- ordered Rb0.75K0.25Cl2 (P1): G0W0+BSE binding energy of the first direct exciton 2.514 eV, lowest bright exciton energy 4.341 eV, n(589 nm) with excitonic effects 1.855